Relaxed structures from a DFT study of W on Hf's site in HfO2 (Pca21)

They can include metastable forms and reference structures, such as a clean host or a free molecule. Learned potentials proposed many of the starting structures, and made any amorphous part.

A periodic cell (Hf47O96W, charge -6), relaxed in HSE06:
144
Lattice="-5.2461 -10.0602 5.0588 -5.2461 5.0301 -10.1176 5.2461 -5.0301 -10.1176" pbc="T T T"
Hf -0.16 -1.052 -17.789
O -1.315 -4.742 -16.46
O -1.398 0.201 -16.452
O -0.67 -2.117 -15.836
Hf 0.175 -3.853 -15.152
Hf -2.428 -1.152 -15.176
Hf -2.708 -6.397 -14.964
W -4.998 -8.024 -14.767
O -1.184 -4.816 -13.857
O -3.836 -0.183 -13.899
O -1.203 0.248 -13.934
O -3.783 -5.036 -13.848
O -1.928 -2.121 -13.36
O -4.534 -2.809 -13.335
O 0.723 -2.834 -13.304
O -1.962 -7.119 -13.128
Hf -2.853 -8.91 -12.688
O -4.789 -8.231 -12.709
Hf -0.159 -1.13 -12.682
Hf -2.807 1.197 -12.651
Hf -5.362 -6.264 -12.639
Hf -0.142 -6.154 -12.609
Hf -2.743 -3.807 -12.602
Hf 2.545 -3.716 -12.505
O -3.972 -10.332 -11.383
O -1.355 -9.863 -11.444
O -3.978 -5.229 -11.359
O -4.049 -0.194 -11.369
O -1.453 0.192 -11.405
O 1.117 -5.146 -11.324
O -1.419 -4.814 -11.329
O -3.34 -2.844 -10.8
O -5.933 -2.155 -10.823
O -0.736 -2.143 -10.849
O -3.307 2.127 -10.792
O -3.22 -7.966 -10.709
O -0.65 -7.161 -10.739
O 1.861 -2.838 -10.682
O -5.87 -7.105 -10.621
Hf -5.015 -8.878 -10.179
Hf -2.394 -11.221 -10.149
Hf 0.17 -8.92 -10.083
Hf -2.434 -6.229 -10.093
Hf 2.746 -6.191 -10.085
Hf -5.084 -3.871 -10.125
Hf 0.125 -3.823 -10.081
Hf -2.471 -1.139 -10.119
Hf -5.077 1.168 -10.083
O -3.839 -10.262 -8.902
O -1.24 -9.813 -8.883
O -6.469 -4.848 -8.88
O 3.917 -4.698 -8.899
O -6.445 0.164 -8.854
O -1.221 0.196 -8.895
O -3.844 -5.208 -8.849
O 1.342 -5.236 -8.824
O -1.25 -4.838 -8.813
O -3.836 -0.192 -8.821
O -1.878 -12.228 -8.477
O -4.517 -7.9 -8.299
O 0.733 -7.864 -8.307
O -7.207 -7.161 -8.261
O 3.357 -7.152 -8.281
O -4.558 -2.864 -8.266
O -7.136 -2.201 -8.345
O -1.922 -2.176 -8.336
O -4.572 2.161 -8.266
O -1.93 -7.182 -8.232
O 0.656 -2.905 -8.23
Hf -8.108 -3.92 -7.681
Hf -0.159 -1.158 -7.652
Hf -2.76 -8.971 -7.593
Hf 2.502 -8.877 -7.557
Hf -5.421 -6.231 -7.62
Hf -0.178 -6.217 -7.575
Hf 2.425 -3.872 -7.559
Hf -2.813 -3.847 -7.581
Hf -2.817 1.214 -7.583
Hf -5.484 -1.165 -7.518
Hf -0.004 -11.482 -7.296
O -9.146 -5.325 -6.466
O -4.126 -10.141 -6.446
O -6.645 -4.773 -6.362
O -1.409 0.17 -6.382
O -1.058 -12.891 -6.32
O 1.281 -10.105 -6.337
O -1.375 -10.031 -6.322
O -4.039 -5.226 -6.335
O 1.198 -5.196 -6.308
O -1.427 -4.839 -6.297
O -4.022 -0.225 -6.288
O -8.918 -2.595 -6.249
O -3.284 -7.909 -5.773
O 1.922 -7.818 -5.774
O -5.941 -7.18 -5.806
O -0.696 -7.224 -5.765
O -3.361 -2.836 -5.785
O -0.696 -2.166 -5.814
O -3.311 2.139 -5.778
O -6.104 -2.187 -5.719
O 1.932 -2.924 -5.638
Hf -5.057 -8.905 -5.103
Hf -2.451 -6.225 -5.057
Hf -7.749 -6.148 -5.122
Hf -5.099 -3.838 -5.092
Hf 0.192 -8.922 -5.033
Hf 0.145 -3.828 -5.025
Hf -2.442 -1.133 -5.033
Hf -2.03 -11.487 -4.899
O -3.852 -10.285 -3.88
O -6.479 -4.834 -3.854
O -1.141 0.168 -3.853
O -1.224 -9.805 -3.775
O -9.098 -5.336 -3.795
O -3.846 -5.2 -3.819
O -1.218 -4.869 -3.789
O -3.791 -0.167 -3.75
O -4.521 -7.886 -3.31
O -7.16 -7.209 -3.289
O -1.926 -7.194 -3.253
O -4.582 -2.847 -3.258
O -1.901 -2.26 -3.344
O 0.659 -2.892 -3.187
O -2.099 -12.059 -2.793
Hf -2.791 -8.947 -2.616
Hf -5.429 -6.201 -2.588
Hf -0.183 -6.202 -2.516
Hf -2.812 -3.854 -2.531
Hf -0.179 -1.155 -2.474
O -1.675 -0.184 -1.473
O -4.015 -10.269 -1.345
O -1.369 -9.815 -1.277
O -4.042 -5.242 -1.28
O -1.442 -4.847 -1.258
O -5.958 -7.234 -0.859
O -3.303 -7.905 -0.829
O -3.334 -2.844 -0.766
O -0.683 -2.206 -0.658
Hf -2.419 -11.241 -0.073
Hf -5.073 -8.901 -0.096
Hf -2.482 -6.243 0.004
O -3.834 -10.27 1.146
O -3.762 -5.161 1.247
O -4.464 -7.858 1.529

A periodic cell (Hf47O96W, charge -3, net moment 1 μB), relaxed in HSE06:
144
Lattice="-5.2461 -10.0602 5.0588 -5.2461 5.0301 -10.1176 5.2461 -5.0301 -10.1176" pbc="T T T"
Hf -0.177 -1.108 -17.746
O -1.402 0.187 -16.453
O -1.395 -4.826 -16.437
O -0.699 -2.158 -15.881
Hf 0.127 -3.88 -15.176
Hf -2.437 -1.157 -15.175
Hf -2.64 -6.42 -14.962
W -4.771 -8.434 -14.73
O -3.835 -5.12 -13.852
O -1.219 -4.845 -13.877
O -3.833 -0.177 -13.91
O -1.202 0.216 -13.938
O 0.677 -2.867 -13.353
O -1.924 -2.139 -13.355
O -4.535 -2.829 -13.346
O -1.976 -7.102 -13.09
O -4.76 -8.214 -12.67
Hf -5.367 -6.269 -12.678
Hf -0.159 -1.155 -12.669
Hf -2.81 -8.901 -12.616
Hf -0.155 -6.18 -12.612
Hf 2.456 -3.858 -12.645
Hf -2.765 -3.838 -12.623
Hf -2.801 1.196 -12.642
O 3.71 -4.997 -11.513
O -3.968 -10.354 -11.361
O -1.354 -9.878 -11.387
O -3.995 -5.253 -11.367
O 1.174 -5.189 -11.364
O -4.031 -0.199 -11.379
O -1.403 0.197 -11.406
O -1.397 -4.808 -11.347
O -3.328 -2.862 -10.806
O 1.91 -2.86 -10.824
O -5.942 -2.174 -10.839
O -0.708 -2.146 -10.834
O -3.301 2.121 -10.787
O -0.647 -7.162 -10.744
O -5.923 -7.129 -10.697
O -3.22 -7.977 -10.644
Hf -5.04 -8.876 -10.179
Hf -2.436 -11.249 -10.122
Hf 0.191 -8.894 -10.096
Hf -2.428 -6.212 -10.1
Hf 2.817 -6.172 -10.119
Hf -5.075 -3.877 -10.128
Hf 0.158 -3.841 -10.113
Hf -2.46 -1.151 -10.121
Hf -5.073 1.167 -10.094
O -3.837 -10.262 -8.86
O -1.192 -9.893 -8.852
O 1.4 -5.222 -8.853
O -6.471 -4.847 -8.883
O 4.02 -4.757 -8.888
O -1.221 0.197 -8.883
O -3.84 -5.221 -8.85
O -1.219 -4.835 -8.835
O -3.84 -0.194 -8.837
O -6.453 0.166 -8.847
O -1.921 -12.229 -8.305
O -4.563 -7.913 -8.269
O 0.712 -7.891 -8.283
O -7.201 -7.166 -8.272
O 3.342 -7.186 -8.295
O -4.563 -2.874 -8.278
O 0.7 -2.868 -8.3
O -7.159 -2.2 -8.331
O -1.924 -2.171 -8.321
O -4.556 2.176 -8.286
O -1.92 -7.176 -8.246
Hf -0.133 -11.296 -7.552
Hf -2.789 -8.9 -7.609
Hf -5.426 -6.211 -7.603
Hf -0.158 -6.201 -7.583
Hf -8.097 -3.912 -7.646
Hf -2.807 -3.854 -7.588
Hf 2.469 -3.862 -7.612
Hf -0.175 -1.171 -7.625
Hf -2.816 1.196 -7.584
Hf 2.476 -8.896 -7.537
Hf -5.482 -1.187 -7.527
O -9.152 -5.346 -6.434
O -1.409 0.17 -6.372
O -4.025 -10.248 -6.343
O 1.18 -10.213 -6.294
O -1.416 -9.87 -6.338
O -4.023 -5.233 -6.33
O 1.219 -5.204 -6.324
O -6.632 -4.795 -6.349
O -1.41 -4.825 -6.316
O -4.042 -0.217 -6.311
O -8.748 -2.773 -6.067
O -0.732 -12.279 -5.83
O -3.317 -7.897 -5.773
O 1.92 -7.862 -5.765
O -5.955 -7.176 -5.781
O -0.693 -7.178 -5.762
O -3.353 -2.855 -5.783
O 1.936 -2.875 -5.755
O -0.701 -2.167 -5.805
O -6.047 -2.189 -5.683
O -3.312 2.116 -5.741
Hf -2.412 -11.248 -5.07
Hf -5.075 -8.877 -5.084
Hf -7.736 -6.156 -5.098
Hf -2.448 -6.201 -5.066
Hf -5.086 -3.865 -5.068
Hf -2.45 -1.164 -5.064
Hf 0.172 -8.876 -5.047
Hf 0.173 -3.838 -5.047
O -1.214 0.194 -3.853
O -3.853 -10.253 -3.838
O -1.222 -9.866 -3.832
O -9.126 -5.216 -3.803
O -3.838 -5.213 -3.799
O -6.471 -4.839 -3.819
O -1.214 -4.849 -3.797
O -3.837 -0.201 -3.785
O -4.545 -7.894 -3.271
O -1.918 -7.2 -3.261
O -1.92 -2.206 -3.303
O -1.969 -12.171 -3.176
O -7.184 -7.184 -3.244
O -4.58 -2.869 -3.23
O 0.686 -2.868 -3.227
Hf -2.778 -8.911 -2.573
Hf -5.427 -6.199 -2.546
Hf -0.174 -6.196 -2.526
Hf -2.798 -3.847 -2.523
Hf -0.178 -1.135 -2.494
O -4.014 -10.267 -1.329
O -1.38 -9.863 -1.308
O -4.021 -5.236 -1.259
O -1.415 -4.849 -1.261
O -3.31 -7.907 -0.776
O -5.964 -7.223 -0.772
O -3.317 -2.848 -0.734
O -0.69 -2.195 -0.706
Hf -5.076 -8.908 -0.069
Hf -2.437 -11.232 -0.032
Hf -2.455 -6.228 0.007
O -3.87 -10.257 1.179
O -3.802 -5.207 1.281
O -4.541 -7.877 1.652

A periodic cell (Hf47O96W, charge -1, net moment 3 μB), relaxed in HSE06:
144
Lattice="-5.2461 -10.0602 5.0588 -5.2461 5.0301 -10.1176 5.2461 -5.0301 -10.1176" pbc="T T T"
Hf -0.191 -1.171 -17.707
O -1.403 -4.861 -16.441
O -1.391 0.19 -16.446
O -3.303 -2.853 -15.872
O -0.661 -2.224 -15.948
Hf -2.459 -6.201 -15.171
Hf 0.18 -3.885 -15.181
W -2.23 -1.255 -14.98
O -3.848 -5.24 -13.904
O -1.225 -4.832 -13.905
O -3.822 -0.21 -13.945
O -1.205 0.224 -13.865
O -4.545 -7.901 -13.357
O -1.922 -7.2 -13.359
O 0.694 -2.867 -13.375
O -4.559 -2.894 -13.322
O -1.958 -2.16 -13.141
Hf 2.45 -3.857 -12.655
Hf -2.802 1.153 -12.66
Hf -2.796 -8.893 -12.642
Hf -5.431 -6.21 -12.646
Hf -0.174 -6.206 -12.64
Hf -2.816 -3.894 -12.608
Hf -0.158 -1.181 -12.613
O -4.021 -10.264 -11.386
O -1.403 -9.871 -11.379
O -4.038 -5.234 -11.368
O 1.218 -5.217 -11.399
O -1.406 -4.852 -11.369
O 3.84 -4.838 -11.394
O -4.026 -0.196 -11.388
O -1.402 0.2 -11.364
O 1.924 -2.857 -10.858
O -3.329 -7.901 -10.832
O -5.945 -7.195 -10.822
O -0.703 -7.202 -10.829
O -3.324 -2.894 -10.774
O -5.944 -2.162 -10.826
O -0.677 -2.152 -10.78
O -3.326 2.162 -10.832
Hf -2.452 -11.239 -10.116
Hf -5.081 -8.901 -10.125
Hf 0.18 -8.886 -10.103
Hf -2.457 -6.213 -10.1
Hf 2.797 -6.2 -10.13
Hf -5.085 -3.856 -10.104
Hf 0.185 -3.86 -10.104
Hf -2.445 -1.184 -10.116
Hf -5.072 1.172 -10.114
O -3.837 -10.255 -8.856
O -1.213 -9.874 -8.853
O 1.416 -5.225 -8.883
O 4.025 -4.843 -8.866
O -3.835 -0.195 -8.859
O -6.45 0.184 -8.853
O -3.845 -5.228 -8.843
O -6.466 -4.839 -8.842
O -1.218 -4.834 -8.846
O -1.214 0.188 -8.845
O -1.916 -12.228 -8.305
O -4.549 -7.898 -8.304
O 0.702 -7.884 -8.3
O -7.175 -7.193 -8.291
O -1.934 -7.206 -8.308
O 3.339 -7.209 -8.346
O -4.561 -2.872 -8.286
O 0.719 -2.84 -8.335
O -7.17 -2.171 -8.301
O -1.929 -2.162 -8.285
O -4.529 2.17 -8.312
Hf -0.166 -11.223 -7.577
Hf -2.796 -8.892 -7.585
Hf -5.424 -6.213 -7.581
Hf -0.177 -6.19 -7.575
Hf -8.044 -3.858 -7.582
Hf -2.806 -3.858 -7.581
Hf -5.422 -1.175 -7.588
Hf -0.165 -1.18 -7.588
Hf -2.791 1.169 -7.589
Hf 2.453 -8.844 -7.544
Hf 2.44 -3.889 -7.55
O 1.071 -5.072 -6.43
O -4.026 -10.248 -6.317
O 1.216 -10.243 -6.312
O -1.408 -9.872 -6.323
O -9.283 -5.22 -6.324
O -4.062 -5.217 -6.315
O -1.479 -4.857 -6.312
O -6.67 -4.843 -6.316
O -4.022 -0.201 -6.334
O -1.402 0.192 -6.323
O -0.7 -12.227 -5.769
O -3.335 -7.892 -5.782
O -5.95 -7.194 -5.762
O -0.709 -7.19 -5.766
O -8.577 -2.86 -5.772
O -3.338 -2.862 -5.765
O 1.922 -2.837 -5.765
O -5.957 -2.17 -5.769
O -0.707 -2.173 -5.785
O -3.306 2.147 -5.766
Hf 0.166 -13.919 -5.053
Hf -5.08 -8.889 -5.052
Hf -7.705 -6.212 -5.054
Hf -5.086 -3.856 -5.053
Hf 0.17 -3.87 -5.059
Hf -2.444 -1.179 -5.065
Hf -2.446 -11.236 -5.043
Hf 0.201 -8.854 -5.046
Hf -2.469 -6.209 -5.05
O -3.835 -10.237 -3.794
O -1.216 -9.869 -3.794
O -9.087 -5.219 -3.797
O -3.843 -5.217 -3.787
O -6.466 -4.842 -3.789
O -1.217 -4.843 -3.792
O -3.838 -0.201 -3.801
O -1.215 0.186 -3.8
O -1.917 -2.171 -3.251
O -1.921 -12.233 -3.238
O -4.538 -7.885 -3.244
O -7.161 -7.198 -3.239
O -1.918 -7.196 -3.24
O -4.546 -2.865 -3.238
O 0.709 -2.868 -3.236
Hf -2.788 -8.884 -2.523
Hf -5.415 -6.2 -2.522
Hf -0.153 -6.201 -2.542
Hf -2.791 -3.858 -2.526
Hf -0.167 -1.179 -2.531
O -4.032 -10.242 -1.265
O -1.408 -9.87 -1.26
O -4.025 -5.22 -1.257
O -1.402 -4.838 -1.267
O -3.322 -7.888 -0.708
O -5.943 -7.194 -0.715
O -3.329 -2.859 -0.726
O -0.699 -2.17 -0.73
Hf -2.451 -11.236 0.01
Hf -5.074 -8.885 0.002
Hf -2.446 -6.193 0.011
O -3.842 -10.247 1.265
O -3.83 -5.207 1.279
O -4.546 -7.889 1.818

A periodic cell (Hf47O96W, net moment 2 μB), relaxed in HSE06:
144
Lattice="-5.2461 -10.0602 5.0588 -5.2461 5.0301 -10.1176 5.2461 -5.0301 -10.1176" pbc="T T T"
Hf -0.171 -1.173 -17.7
O -1.41 -4.843 -16.44
O -1.41 0.187 -16.438
O -0.711 -2.172 -15.894
Hf -2.452 -6.205 -15.17
Hf 0.171 -3.854 -15.17
Hf -2.453 -1.174 -15.171
O -3.838 -5.215 -13.912
O -1.214 -4.841 -13.909
O -3.846 -0.189 -13.911
O -1.215 0.189 -13.909
O -4.539 -7.891 -13.368
O -1.919 -7.197 -13.361
O -4.545 -2.856 -13.366
O 0.706 -2.855 -13.364
O -1.917 -2.166 -13.362
Hf -2.793 -8.887 -12.642
Hf -5.415 -6.207 -12.641
Hf -0.17 -6.207 -12.645
Hf -2.794 -3.854 -12.642
Hf 2.451 -3.857 -12.642
Hf -0.166 -1.165 -12.634
Hf -2.791 1.175 -12.638
O -4.033 -10.249 -11.375
O -1.411 -9.871 -11.377
O -4.033 -5.215 -11.382
O 1.214 -5.218 -11.382
O -1.407 -4.839 -11.379
O 3.838 -4.842 -11.382
O -4.036 -0.19 -11.383
O -1.41 0.19 -11.38
O -5.964 -2.181 -10.87
O -3.332 -7.886 -10.841
O -5.95 -7.201 -10.832
O -0.703 -7.199 -10.843
O -3.331 -2.858 -10.835
O 1.914 -2.858 -10.836
O -0.701 -2.167 -10.832
O -3.328 2.168 -10.832
Hf -2.454 -11.23 -10.103
Hf -5.072 -8.886 -10.107
Hf 0.166 -8.886 -10.111
Hf -2.452 -6.204 -10.118
Hf 2.791 -6.206 -10.113
Hf -5.076 -3.856 -10.115
Hf 0.17 -3.858 -10.109
Hf -2.448 -1.173 -10.109
Hf -5.076 1.175 -10.111
O -3.836 -5.219 -8.853
O 1.407 -5.219 -8.853
O -6.457 -4.846 -8.852
O 4.031 -4.843 -8.851
O -3.837 -0.189 -8.851
O -6.458 0.184 -8.854
O -1.213 0.189 -8.851
O -3.832 -10.239 -8.838
O -1.21 -9.874 -8.845
O -1.217 -4.839 -8.838
O -1.916 -12.232 -8.3
O -4.539 -7.888 -8.301
O 0.706 -7.891 -8.305
O -7.163 -7.199 -8.299
O -1.91 -7.21 -8.337
O 3.329 -7.201 -8.305
O -4.539 -2.865 -8.305
O 0.707 -2.86 -8.304
O -7.156 -2.175 -8.315
O -1.917 -2.172 -8.302
O -4.542 2.168 -8.303
Hf -0.17 -11.236 -7.582
Hf -2.788 -8.862 -7.557
Hf 2.45 -8.887 -7.582
Hf -5.405 -6.204 -7.577
Hf -0.185 -6.213 -7.577
Hf -8.036 -3.858 -7.585
Hf -2.792 -3.866 -7.576
Hf 2.451 -3.861 -7.584
Hf -5.414 -1.177 -7.578
Hf -0.171 -1.171 -7.586
Hf -2.793 1.174 -7.583
O -4.031 -10.225 -6.31
O 1.212 -10.246 -6.322
O -1.409 -9.878 -6.317
O -9.272 -5.22 -6.323
O -3.996 -5.239 -6.314
O 1.209 -5.217 -6.323
O -1.412 -4.858 -6.293
O -6.639 -4.837 -6.324
O -4.031 -0.186 -6.321
O -1.407 0.189 -6.321
O -0.705 -12.232 -5.773
O 1.903 -7.883 -5.778
O -5.957 -7.193 -5.772
O -0.739 -7.207 -5.793
O -8.573 -2.861 -5.779
O -3.33 -2.858 -5.78
O 1.918 -2.862 -5.771
O -5.95 -2.173 -5.773
O -0.706 -2.172 -5.779
O -3.328 2.172 -5.773
O -3.33 -7.849 -5.75
Hf 0.171 -13.918 -5.054
Hf -2.452 -11.237 -5.05
Hf 0.16 -8.884 -5.054
Hf -7.697 -6.201 -5.055
Hf -5.062 -3.871 -5.059
Hf 0.175 -3.852 -5.055
Hf -2.452 -1.174 -5.054
Hf -5.065 -8.863 -5.042
W -2.413 -6.177 -5.024
O -3.831 -10.249 -3.786
O -1.213 -9.874 -3.789
O -3.84 -5.253 -3.806
O -9.085 -5.22 -3.79
O -6.461 -4.84 -3.792
O -1.245 -4.837 -3.802
O -3.839 -0.19 -3.793
O -1.213 0.188 -3.794
O -1.916 -7.199 -3.333
O -4.542 -2.873 -3.251
O -1.916 -12.233 -3.244
O -4.551 -7.908 -3.216
O -7.166 -7.199 -3.248
O 0.698 -2.867 -3.243
O -1.921 -2.168 -3.244
Hf -2.793 -8.887 -2.53
Hf -5.42 -6.207 -2.524
Hf -0.167 -6.197 -2.532
Hf -2.803 -3.862 -2.532
Hf -0.173 -1.173 -2.524
O -4.027 -10.248 -1.264
O -1.41 -9.873 -1.264
O -4.035 -5.215 -1.268
O -1.409 -4.843 -1.271
O -3.325 -7.885 -0.726
O -5.952 -7.197 -0.709
O -3.329 -2.862 -0.719
O -0.704 -2.168 -0.715
Hf -2.449 -11.234 0.007
Hf -5.073 -8.885 0.002
Hf -2.452 -6.2 0.004
O -3.837 -10.25 1.266
O -3.835 -5.218 1.264
O -4.535 -7.89 1.809

A periodic cell (Hf47O96W, charge +2), relaxed in HSE06:
144
Lattice="-5.2461 -10.0602 5.0588 -5.2461 5.0301 -10.1176 5.2461 -5.0301 -10.1176" pbc="T T T"
Hf -0.143 -1.189 -17.69
O -1.41 0.18 -16.485
O -1.405 -4.839 -16.44
O -0.701 -2.171 -15.91
Hf -2.441 -6.19 -15.16
Hf 0.171 -3.856 -15.17
Hf -2.454 -1.177 -15.184
O -3.846 -5.24 -13.901
O -1.223 -4.856 -13.921
O -3.839 -0.197 -13.917
O -1.215 0.182 -13.934
O -4.597 -7.94 -13.515
O -1.929 -7.203 -13.367
O -4.54 -2.868 -13.378
O 0.722 -2.855 -13.367
O -1.909 -2.179 -13.379
Hf -2.793 1.167 -12.66
Hf -2.76 -8.896 -12.649
Hf -5.424 -6.196 -12.635
Hf -0.165 -6.2 -12.641
Hf -2.795 -3.854 -12.639
Hf 2.45 -3.843 -12.648
Hf -0.176 -1.173 -12.645
O -4.018 -10.244 -11.398
O -1.409 -9.872 -11.38
O -4.036 -5.212 -11.381
O 1.241 -5.217 -11.384
O -1.4 -4.839 -11.385
O -4.027 -0.176 -11.384
O -1.413 0.193 -11.385
O 3.892 -4.772 -11.33
O -3.36 -7.86 -10.911
O -5.966 -7.217 -10.857
O -3.352 2.22 -10.882
O -0.71 -7.199 -10.848
O -3.33 -2.853 -10.845
O 1.947 -2.849 -10.837
O -5.955 -2.166 -10.831
O -0.698 -2.17 -10.837
Hf -2.449 -11.24 -10.108
Hf -5.069 -8.886 -10.117
Hf 0.173 -8.867 -10.122
Hf -2.454 -6.201 -10.119
Hf 2.794 -6.21 -10.123
Hf -5.069 -3.851 -10.11
Hf 0.179 -3.854 -10.108
Hf -2.45 -1.176 -10.112
Hf -5.073 1.174 -10.126
O -3.826 -10.246 -8.853
O -1.202 -9.86 -8.856
O -3.833 -5.217 -8.851
O -1.195 -4.85 -8.855
O 4.181 -4.785 -8.935
O -3.843 -0.181 -8.858
O -6.464 0.204 -8.853
O 1.468 -5.183 -8.849
O -6.465 -4.831 -8.848
O -1.219 0.189 -8.843
O -1.886 -12.226 -8.282
O -4.522 -7.892 -8.32
O 0.728 -7.88 -8.319
O -7.149 -7.212 -8.322
O -1.913 -7.218 -8.326
O 3.34 -7.154 -8.309
O -4.544 -2.857 -8.306
O 0.701 -2.842 -8.309
O -7.178 -2.158 -8.295
O -1.923 -2.17 -8.301
O -4.518 2.186 -8.33
Hf -0.136 -11.198 -7.647
Hf -2.786 -8.895 -7.57
Hf 2.468 -8.868 -7.587
Hf -5.415 -6.211 -7.59
Hf -0.174 -6.212 -7.583
Hf -2.798 -3.856 -7.578
Hf -8.019 -3.842 -7.589
Hf -5.417 -1.169 -7.588
Hf -0.188 -1.173 -7.56
Hf -2.792 1.159 -7.578
Hf 2.43 -3.817 -7.546
O -4.041 -10.253 -6.312
O 1.22 -10.298 -6.316
O -1.397 -10 -6.316
O -4.05 -5.221 -6.319
O 1.202 -5.224 -6.32
O -9.405 -5.109 -6.256
O -6.705 -4.877 -6.319
O -1.421 -4.862 -6.321
O -4.038 -0.19 -6.323
O -1.414 0.192 -6.305
O -3.32 -7.914 -5.772
O 1.919 -7.909 -5.782
O -5.94 -7.209 -5.774
O -0.723 -7.245 -5.805
O -3.344 -2.859 -5.773
O 1.899 -2.858 -5.772
O -6.002 -2.202 -5.802
O -0.723 -2.178 -5.77
O -3.329 2.173 -5.779
O -0.616 -12.432 -5.686
O -8.627 -2.943 -5.668
W 0.186 -13.933 -5.065
Hf -2.46 -6.216 -5.051
Hf -5.078 -3.859 -5.05
Hf 0.153 -3.871 -5.053
Hf -2.465 -1.175 -5.051
Hf -2.515 -11.221 -5.006
Hf -5.081 -8.893 -5.049
Hf 0.175 -8.9 -5.048
Hf -7.661 -6.244 -5.023
O -3.843 -10.247 -3.777
O -1.216 -9.883 -3.792
O -9.076 -5.173 -3.842
O -3.836 -5.226 -3.79
O -6.444 -4.851 -3.782
O -1.219 -4.849 -3.792
O -3.844 -0.183 -3.794
O -1.219 0.185 -3.771
O -4.542 -2.859 -3.253
O 0.701 -2.865 -3.26
O -1.927 -12.219 -3.232
O -4.538 -7.895 -3.239
O -7.156 -7.2 -3.239
O -1.913 -7.204 -3.244
O -1.923 -2.159 -3.232
Hf -2.794 -8.873 -2.504
Hf -5.396 -6.208 -2.51
Hf -0.164 -6.207 -2.524
Hf -2.793 -3.865 -2.53
Hf -0.189 -1.204 -2.536
O -1.401 -9.883 -1.267
O -4.022 -5.209 -1.258
O -1.402 -4.835 -1.266
O -4.036 -10.249 -1.234
O -3.327 -7.891 -0.703
O -5.94 -7.195 -0.694
O -3.325 -2.849 -0.721
O -0.714 -2.158 -0.729
Hf -2.453 -11.233 0.013
Hf -5.077 -8.886 0.028
Hf -2.446 -6.196 -0.002
O -3.827 -10.26 1.324
O -3.842 -5.214 1.269
O -4.524 -7.886 1.833
